Relaxed structures from a DFT study of the reaction SiH3Cl(g) → SiH3* + Cl* (dissociative adsorption) at the two atoms of one dimer (bare Si and bare Si) on otherwise H-covered 3C-SiC(001)-2×1

They can include metastable forms and reference structures, such as a clean host or a free molecule. Learned potentials proposed many of the starting structures, and made any amorphous part.

A slab (C48ClH33Si65), relaxed in r2SCAN+rVV10 with the first 48 atoms held:
147
Lattice="12.311 0 0 0 12.311 0 0 0 25" pbc="T T F"
H 1.539 1.739 6
H 4.617 1.739 6
H 7.694 1.739 6
H 10.772 1.739 6
H 1.539 4.416 6
H 4.617 4.416 6
H 7.694 4.416 6
H 10.772 4.416 6
H 1.539 7.895 6
H 4.617 7.895 6
H 7.694 7.895 6
H 10.772 7.895 6
H 1.539 10.572 6
H 4.617 10.572 6
H 7.694 10.572 6
H 10.772 10.572 6
Si 1.539 1.21 7.393
Si 4.617 1.21 7.393
Si 7.694 1.21 7.393
Si 10.772 1.21 7.393
Si 1.539 4.946 7.393
Si 4.617 4.946 7.393
Si 7.694 4.946 7.393
Si 10.772 4.946 7.393
Si 1.539 7.365 7.393
Si 4.617 7.365 7.393
Si 7.694 7.365 7.393
Si 10.772 7.365 7.393
Si 1.539 11.101 7.393
Si 4.617 11.101 7.393
Si 7.694 11.101 7.393
Si 10.772 11.101 7.393
C 0 1.539 8.399
C 3.078 1.539 8.399
C 6.156 1.539 8.399
C 9.233 1.539 8.399
C 0 4.617 8.399
C 3.078 4.617 8.399
C 6.156 4.617 8.399
C 9.233 4.617 8.399
C 0 7.694 8.399
C 3.078 7.694 8.399
C 6.156 7.694 8.399
C 9.233 7.694 8.399
C 0 10.772 8.399
C 3.078 10.772 8.399
C 6.156 10.772 8.399
C 9.233 10.772 8.399
Si 3.09 0 9.526
Si 6.143 0 9.527
Si 9.244 0 9.526
Si 12.298 0 9.527
Si 3.091 3.078 9.457
Si 6.144 3.078 9.457
Si 9.245 3.077 9.455
Si 12.301 3.078 9.456
Si 3.092 6.155 9.528
Si 6.138 6.156 9.527
Si 9.241 6.155 9.526
Si 12.3 6.156 9.525
Si 3.092 9.233 9.457
Si 6.144 9.233 9.458
Si 9.245 9.234 9.455
Si 12.301 9.233 9.456
C 1.54 3.078 10.535
C 7.701 3.076 10.531
C 1.54 9.233 10.535
C 7.701 9.235 10.531
C 1.539 0 10.576
C 4.615 0 10.627
C 7.695 0 10.575
C 10.771 0 10.63
C 4.616 3.078 10.588
C 10.773 3.077 10.585
C 1.538 6.156 10.576
C 4.613 6.156 10.63
C 7.69 6.155 10.573
C 10.77 6.156 10.627
C 4.616 9.233 10.588
C 10.773 9.234 10.585
Si 1.54 1.552 11.624
Si 7.692 1.552 11.622
Si 1.544 4.604 11.624
Si 7.653 4.605 11.622
Si 1.544 7.708 11.623
Si 7.654 7.706 11.623
Si 1.54 10.759 11.624
Si 7.692 10.759 11.623
Si 4.617 1.552 11.716
Si 10.77 1.552 11.719
Si 4.623 4.605 11.727
Si 10.775 4.603 11.709
Si 4.623 7.706 11.727
Si 10.776 7.708 11.709
Si 4.618 10.76 11.716
Si 10.771 10.759 11.719
C 0.019 1.545 12.76
C 3.058 1.546 12.761
C 6.175 1.542 12.757
C 9.212 1.547 12.763
C 0.016 4.608 12.756
C 3.056 4.613 12.768
C 6.174 4.605 12.757
C 9.22 4.603 12.761
C 0.017 7.704 12.755
C 3.056 7.698 12.768
C 6.175 7.706 12.757
C 9.221 7.707 12.763
C 0.019 10.766 12.76
C 3.058 10.765 12.761
C 6.175 10.769 12.757
C 9.212 10.764 12.763
Si 8.664 6.155 13.586
Si 0.349 0 13.789
Si 2.731 0 13.79
Si 6.5 0 13.786
Si 8.881 0 13.791
Si 0.35 3.076 13.803
Si 2.732 3.078 13.808
Si 6.481 3.083 13.801
Si 8.86 3.073 13.807
Si 0.352 6.157 13.764
Si 2.739 6.156 13.806
Si 0.35 9.234 13.803
Si 2.732 9.233 13.808
Si 6.481 9.228 13.801
Si 8.861 9.238 13.808
Si 6.323 6.156 13.993
H 3.436 0 15.097
H 5.792 0 15.093
H 9.593 0 15.095
H 11.95 0 15.095
H 3.438 3.074 15.114
H 5.78 3.077 15.11
H 9.59 3.092 15.104
H 11.936 3.082 15.101
H 3.394 6.156 15.135
H 11.921 6.162 15.065
H 3.439 9.237 15.114
H 5.78 9.234 15.109
H 9.591 9.221 15.105
H 11.936 9.226 15.101
H 9.572 6.143 15.151
Si 9.992 6.095 16.629
H 10.775 4.865 16.819
H 10.711 7.35 16.903
Cl 8.247 6.012 17.66

A slab (C48ClH33Si65), relaxed in r2SCAN+rVV10 with the first 48 atoms held:
147
Lattice="12.311 0 0 0 12.311 0 0 0 25" pbc="T T F"
H 1.539 1.739 6
H 4.617 1.739 6
H 7.694 1.739 6
H 10.772 1.739 6
H 1.539 4.416 6
H 4.617 4.416 6
H 7.694 4.416 6
H 10.772 4.416 6
H 1.539 7.895 6
H 4.617 7.895 6
H 7.694 7.895 6
H 10.772 7.895 6
H 1.539 10.572 6
H 4.617 10.572 6
H 7.694 10.572 6
H 10.772 10.572 6
Si 1.539 1.21 7.393
Si 4.617 1.21 7.393
Si 7.694 1.21 7.393
Si 10.772 1.21 7.393
Si 1.539 4.946 7.393
Si 4.617 4.946 7.393
Si 7.694 4.946 7.393
Si 10.772 4.946 7.393
Si 1.539 7.365 7.393
Si 4.617 7.365 7.393
Si 7.694 7.365 7.393
Si 10.772 7.365 7.393
Si 1.539 11.101 7.393
Si 4.617 11.101 7.393
Si 7.694 11.101 7.393
Si 10.772 11.101 7.393
C 0 1.539 8.399
C 3.078 1.539 8.399
C 6.156 1.539 8.399
C 9.233 1.539 8.399
C 0 4.617 8.399
C 3.078 4.617 8.399
C 6.156 4.617 8.399
C 9.233 4.617 8.399
C 0 7.694 8.399
C 3.078 7.694 8.399
C 6.156 7.694 8.399
C 9.233 7.694 8.399
C 0 10.772 8.399
C 3.078 10.772 8.399
C 6.156 10.772 8.399
C 9.233 10.772 8.399
Si 3.09 0 9.526
Si 6.143 0 9.526
Si 9.245 0 9.526
Si 12.299 0 9.527
Si 3.091 3.078 9.457
Si 6.144 3.078 9.458
Si 9.246 3.077 9.455
Si 12.301 3.078 9.456
Si 3.091 6.155 9.528
Si 6.137 6.155 9.527
Si 9.241 6.155 9.526
Si 12.3 6.155 9.525
Si 3.091 9.233 9.457
Si 6.143 9.233 9.457
Si 9.245 9.234 9.454
Si 12.301 9.233 9.456
C 1.54 3.078 10.535
C 7.701 3.077 10.533
C 1.54 9.232 10.535
C 7.7 9.236 10.53
C 1.539 0 10.576
C 4.616 0 10.627
C 7.695 0 10.574
C 10.772 0 10.628
C 4.616 3.078 10.588
C 10.772 3.078 10.586
C 1.538 6.155 10.576
C 4.614 6.155 10.631
C 7.689 6.155 10.574
C 10.77 6.155 10.627
C 4.615 9.233 10.588
C 10.773 9.234 10.584
Si 1.54 1.552 11.624
Si 7.692 1.552 11.622
Si 1.544 4.604 11.625
Si 7.653 4.605 11.626
Si 1.542 7.706 11.625
Si 7.651 7.708 11.619
Si 1.54 10.759 11.624
Si 7.691 10.76 11.62
Si 4.618 1.552 11.717
Si 10.771 1.551 11.718
Si 4.622 4.604 11.728
Si 10.779 4.603 11.712
Si 4.62 7.705 11.727
Si 10.778 7.708 11.709
Si 4.617 10.759 11.716
Si 10.773 10.76 11.716
C 0.019 1.545 12.76
C 3.058 1.546 12.761
C 6.176 1.542 12.758
C 9.211 1.545 12.757
C 0.02 4.607 12.756
C 3.055 4.613 12.768
C 6.173 4.603 12.76
C 9.225 4.603 12.771
C 0.017 7.702 12.756
C 3.054 7.697 12.768
C 6.173 7.706 12.757
C 9.219 7.71 12.757
C 0.019 10.765 12.76
C 3.058 10.765 12.761
C 6.176 10.769 12.758
C 9.213 10.766 12.759
Si 8.667 6.159 13.582
Si 0.349 0 13.789
Si 2.731 0 13.789
Si 6.501 0 13.786
Si 8.882 0.001 13.788
Si 0.351 3.077 13.804
Si 2.731 3.078 13.808
Si 6.485 3.082 13.805
Si 8.868 3.065 13.812
Si 0.342 6.154 13.778
Si 2.732 6.155 13.806
Si 0.35 9.233 13.802
Si 2.731 9.232 13.808
Si 6.481 9.228 13.799
Si 8.863 9.241 13.798
Si 6.328 6.154 13.989
H 3.437 -0.001 15.096
H 9.595 0 15.092
H 3.441 3.073 15.112
H 5.783 3.075 15.113
H 9.617 3.056 15.093
H 11.942 3.084 15.105
H 11.897 6.15 15.064
H 3.401 6.155 15.13
H 3.44 9.237 15.112
H 5.787 9.233 15.112
H 9.606 9.213 15.091
H 11.939 9.228 15.103
H 5.796 12.31 15.094
H 11.95 12.309 15.095
H 9.595 6.254 15.156
H 8.041 7.601 16.483
Si 9.078 6.566 16.577
Cl 8.358 4.83 17.332
H 10.3 6.97 17.3

A slab (C48ClH33Si65), relaxed in r2SCAN+rVV10 with the first 48 atoms held:
147
Lattice="12.311 0 0 0 12.311 0 0 0 25" pbc="T T F"
H 1.539 1.739 6
H 4.617 1.739 6
H 7.694 1.739 6
H 10.772 1.739 6
H 1.539 4.416 6
H 4.617 4.416 6
H 7.694 4.416 6
H 10.772 4.416 6
H 1.539 7.895 6
H 4.617 7.895 6
H 7.694 7.895 6
H 10.772 7.895 6
H 1.539 10.572 6
H 4.617 10.572 6
H 7.694 10.572 6
H 10.772 10.572 6
Si 1.539 1.21 7.393
Si 4.617 1.21 7.393
Si 7.694 1.21 7.393
Si 10.772 1.21 7.393
Si 1.539 4.946 7.393
Si 4.617 4.946 7.393
Si 7.694 4.946 7.393
Si 10.772 4.946 7.393
Si 1.539 7.365 7.393
Si 4.617 7.365 7.393
Si 7.694 7.365 7.393
Si 10.772 7.365 7.393
Si 1.539 11.101 7.393
Si 4.617 11.101 7.393
Si 7.694 11.101 7.393
Si 10.772 11.101 7.393
C 0 1.539 8.399
C 3.078 1.539 8.399
C 6.156 1.539 8.399
C 9.233 1.539 8.399
C 0 4.617 8.399
C 3.078 4.617 8.399
C 6.156 4.617 8.399
C 9.233 4.617 8.399
C 0 7.694 8.399
C 3.078 7.694 8.399
C 6.156 7.694 8.399
C 9.233 7.694 8.399
C 0 10.772 8.399
C 3.078 10.772 8.399
C 6.156 10.772 8.399
C 9.233 10.772 8.399
Si 3.089 0 9.526
Si 6.142 0 9.526
Si 9.244 0 9.525
Si 12.298 0 9.527
Si 3.091 3.077 9.455
Si 6.145 3.078 9.457
Si 9.245 3.078 9.456
Si 12.3 3.078 9.456
Si 3.091 6.155 9.527
Si 6.139 6.155 9.528
Si 9.242 6.155 9.528
Si 12.299 6.156 9.526
Si 3.091 9.234 9.455
Si 6.145 9.233 9.457
Si 9.245 9.234 9.456
Si 12.3 9.233 9.456
C 1.54 3.077 10.534
C 7.701 3.078 10.533
C 1.54 9.233 10.534
C 7.701 9.233 10.533
C 1.538 0 10.576
C 4.615 0 10.626
C 7.694 0 10.573
C 10.771 0 10.629
C 4.615 3.076 10.585
C 10.772 3.078 10.587
C 1.539 6.155 10.575
C 4.614 6.155 10.629
C 7.692 6.156 10.577
C 10.769 6.156 10.631
C 4.615 9.235 10.585
C 10.772 9.233 10.587
Si 1.539 1.552 11.623
Si 7.691 1.552 11.62
Si 1.544 4.603 11.622
Si 7.66 4.606 11.629
Si 1.544 7.707 11.622
Si 7.659 7.706 11.628
Si 1.539 10.759 11.623
Si 7.691 10.759 11.62
Si 4.616 1.551 11.714
Si 10.77 1.552 11.718
Si 4.621 4.602 11.721
Si 10.778 4.604 11.716
Si 4.621 7.709 11.721
Si 10.778 7.707 11.716
Si 4.616 10.76 11.714
Si 10.77 10.759 11.718
C 0.018 1.546 12.761
C 3.058 1.546 12.76
C 6.174 1.542 12.756
C 9.21 1.546 12.759
C 0.022 4.608 12.755
C 3.058 4.611 12.763
C 6.17 4.601 12.752
C 9.225 4.603 12.777
C 0.022 7.703 12.755
C 3.058 7.7 12.763
C 6.169 7.71 12.752
C 9.225 7.708 12.777
C 0.018 10.765 12.76
C 3.058 10.765 12.76
C 6.174 10.77 12.756
C 9.21 10.765 12.759
Si 8.678 6.156 13.612
Si 0.348 0 13.789
Si 2.73 0 13.788
Si 6.5 0 13.785
Si 8.881 0 13.787
Si 0.35 3.078 13.803
Si 2.731 3.079 13.805
Si 6.481 3.082 13.798
Si 8.864 3.065 13.813
Si 0.357 6.155 13.772
Si 2.741 6.155 13.796
Si 0.349 9.233 13.803
Si 2.73 9.232 13.805
Si 6.48 9.229 13.796
Si 8.864 9.246 13.812
Si 6.345 6.155 13.953
H 3.436 -0.001 15.095
H 5.793 -0.001 15.092
H 9.593 0.001 15.092
H 11.95 0.002 15.095
H 3.44 3.075 15.111
H 5.777 3.076 15.107
H 9.591 3.051 15.109
H 11.937 3.085 15.102
H 3.414 6.156 15.119
H 11.953 6.153 15.075
H 3.439 9.235 15.111
H 5.772 9.237 15.102
H 11.937 9.225 15.102
H 9.589 9.259 15.109
Cl 9.522 6.152 15.896
H 7.07 7.552 16.786
H 6.987 5.046 16.972
Si 7.754 6.291 17.101
H 8.436 6.366 18.416
